DFT results

r2SCAN+rVV10 gives a free-standing (101) film of 5 cation layers cut from tetragonal (P42/nmc) Hf0.5Zr0.5O2 (indexed on a 3.6 × 3.6 × 5.2 Å cell, Hf and Zr in alternate planes, with 4 × (O added as a peroxide) on each face per 45 Å² cell) (remark: not checked against measurements; it may have no barrier to the lower form; only metastable) a magnitude of the lateral cation–anion polar displacement at the film's mid-thickness of 0.050 Å and a magnitude of the out-of-plane cation–anion polar displacement at the film center of 0.001 Å.